Calculated properties

compound, symmetry, method, avg. Im ε_inter for λ from 800 to 2500 nm
Pt₂Cu₃Zn₃, "Pmmm, no. 47", r²SCAN, 36
Lu₂Au, "Pnma, no. 62", r²SCAN, 28